First-principles data

KIrF₆, (112̄0) thin film, ~8 Å thick, indexed on the ordered crystal's axes
functional: HISS
largest spin moment on one atom: 1.192 μB

Pb13SbSn2S16 [P1]
functional: AM05
remark: doubtful
largest spin moment on one atom: 0.022 μB

VPt₃S₈ [P3̄m1], Nb_Pt center (site 1 of 2), substitution level 1/9
functional: HSE06 hybrid DFT
largest spin moment on one atom: 1.248 μB

Mg3NiO4 [Cmmm]
functional: r²SCANh
largest spin moment on one atom: 1.715 μB